Simulation summary

compound & space group & system & theory & result \\
\hline
bare Cu(100) & - & surface Cu atom (bonded to 8 Cu, and to Hf of the adsorbate; 0.3 Å below the adsorbate-free surface's top heavy atom) beside intact adsorbed HfCl4, coverage 0.99 per nm² & r2SCAN on r2SCAN+rVV10 geometries & Cu Bader charge (ground state) -0.41 e; Cu Bader charge (core-hole state, incl. hole charge) 0.04 e \\
copper oxide (Cu2O) & No. 224 & Na-H pair (Na_{Cu}–H_{i}), charge +1, atom: Cu with 2 O at 1.98 to 1.99 Å and 2 Cu at 2.37 to 2.58 Å, 2.6 Å from the defect & DFT (r2SCAN) & net Bader charge on Cu in the ground state 0.46 e; Cu Bader charge variation ΔQ with respect to the perfect lattice -0.09 e \\
monoclinic HfO2 & - & Y-Cu pair (Y_{Hf}–Cu_{i}), charge -2, atom: Cu with 4 O at 1.94 to 2.47 Å and 5 Hf at 2.55 to 2.82 Å, part of the defect & DFT (r2SCAN) & net Bader charge on Cu in the ground state -0.04 e \\
nickel silicide (Ni2Si) & No. 62 & Cu hopping between interstitial positions, lattice parameters b < a < c & DFT (r2SCAN) & Bader atomic charge of copper in the transition-state configuration -0.35 e; magnetic moment of Cu at the transition state 0 μ_B; saddle-point relaxation volume 19.1 Å³; shortest Cu-Si interatomic distance at the saddle point 2.10 Å; shortest Cu-Ni interatomic distance at the saddle point 2.14 Å \\